Simulation summary

RuFe2AlC in P4/mmm, spins up-up-down
functional: PBEsol
magnetic moment: 0.09 μB per atom

Bi2Ga5AsSb2 in I-4m2
functional: HSE06
calculated band gap: 0.00 eV

Cu2Co in P-3m1
functional: PBEsol
magnetic moment: 0.49 μB per atom

W3TaS5Se3 in Cm, biaxially strained by +2% in the (100) plane, cell otherwise fixed
functional: GFN1-xTB (tight binding)
density of states within about 0.4 eV of the Fermi level: 0.416 states/eV per atom